Relaxed structures from a DFT study of these cases:
- solid C9H19BN2 (SMILES [BH3-]c1n(C(C)C)cc[n+]1C(C)C); molecular crystal
- gaseous C9H19BN2 (SMILES [BH3-]c1n(C(C)C)cc[n+]1C(C)C)

They can include metastable forms, forms that only their symmetry keeps from distorting, and reference structures, such as a clean host or a free molecule. Many lattices were held, and may come from another functional.

The crystal (C9H19BN2), relaxed in rev-vdW-DF2 with the lattice free:
{"group": "P2_1/c", "cell": {"a": 10.55, "b": 10.807, "c": 10.531, "beta": 117.87}, "sites": [["B", "4e", 0.2608, 0.0294, 0.5402], ["C", "4e", 0.0258, 0.7287, 0.3777], ["C", "4e", 0.088, 0.1702, 0.6673], ["C", "4e", 0.1192, 0.1119, 0.8113], ["C", "4e", 0.2852, 0.1695, 0.2377], ["C", "4e", 0.3002, 0.16, 0.6204], ["C", "4e", 0.3317, 0.6776, 0.7545], ["C", "4e", 0.4066, 0.1591, 0.2234], ["C", "4e", 0.4495, 0.6728, 0.4624], ["C", "4e", 0.4702, 0.7137, 0.8875], ["H", "4e", 0.0002, 0.6605, 0.2913], ["H", "4e", 0.0199, 0.0722, 0.8041], ["H", "4e", 0.0379, 0.68, 0.4747], ["H", "4e", 0.0516, 0.0981, 0.584], ["H", "4e", 0.1291, 0.728, 0.9024], ["H", "4e", 0.1486, 0.0406, 0.4265], ["H", "4e", 0.1597, 0.182, 0.8974], ["H", "4e", 0.1987, 0.037, 0.8402], ["H", "4e", 0.2386, 0.5453, 0.1158], ["H", "4e", 0.242, 0.1093, 0.2908], ["H", "4e", 0.2511, 0.6498, 0.7876], ["H", "4e", 0.2889, 0.7437, 0.1797], ["H", "4e", 0.3492, 0.5989, 0.6982], ["H", "4e", 0.3569, 0.5075, 0.0159], ["H", "4e", 0.3729, 0.6952, 0.5024], ["H", "4e", 0.4057, 0.5943, 0.3874], ["H", "4e", 0.4489, 0.1442, 0.9457], ["H", "4e", 0.4903, 0.0893, 0.2634], ["H", "4e", 0.4926, 0.1355, 0.5372], ["N", "4e", 0.2215, 0.2196, 0.674], ["N", "4e", 0.4139, 0.2363, 0.6508]]}

A free molecule (1 B, 9 C, 19 H and 2 N atoms), relaxed in rev-vdW-DF2:
31
pbc="F F F"
H -1.036 2.483 0.639
H 0.252 0.99 2.577
H 1.017 -0.956 -2.47
H 1.107 -2.419 -1.091
H -0.655 -1.89 -1.907
H -2.818 -0.078 -1.587
H -3.034 1.194 -2.818
H -3.056 1.625 -1.089
H -1.063 2.842 -3.269
H 0.405 2.735 -2.263
H -1.124 3.348 -1.569
H 3.179 -0.442 1.425
H 3.136 -1.754 2.632
H 2.372 -0.192 3
H 0.078 -1.424 3.439
H 0.883 -2.973 3.095
H -0.562 -2.499 2.163
H -0.635 0.484 -2.616
H 1.493 -2.174 0.801
C -0.55 1.517 0.573
C 0.083 0.782 1.527
C 0.19 -0.385 -0.412
N -0.47 0.794 -0.605
N 0.532 -0.376 0.909
B 0.444 -1.492 -1.524
C -2.587 0.967 -1.839
C -0.688 2.611 -2.262
C 2.561 -0.923 2.198
C 0.358 -2.123 2.634
C -1.075 1.182 -1.89
C 1.261 -1.455 1.599

A free molecule (1 B, 9 C, 19 H and 2 N atoms), relaxed in rev-vdW-DF2:
31
pbc="F F F"
H 0.597 1.345 2.391
H 2.561 -0.117 1.113
H -1.116 -0.234 -2.422
H -1.333 -2.008 -1.528
H -2.591 -0.496 -1.083
H -2.014 0.394 3.133
H -3.164 1.704 2.768
H -1.454 2.089 3.022
H -1.89 2.297 -0.757
H -1.225 3.179 0.653
H -2.988 2.955 0.485
H 2.838 -1.188 -2.94
H 3.184 -0.044 -1.618
H 1.716 0.162 -2.621
H 3.295 -2.091 0.03
H 2.865 -3.204 -1.284
H 1.853 -3.136 0.182
H -2.683 0.472 0.692
H 0.769 -1.954 -1.743
C 0.542 0.722 1.508
C 1.51 0 0.879
C -0.425 -0.324 -0.253
N -0.637 0.504 0.812
N 0.901 -0.638 -0.188
B -1.446 -0.795 -1.376
C -2.14 1.343 2.592
C -2.01 2.48 0.32
C 2.379 -0.577 -2.149
C 2.448 -2.533 -0.519
C -1.927 1.164 1.093
C 1.587 -1.468 -1.192
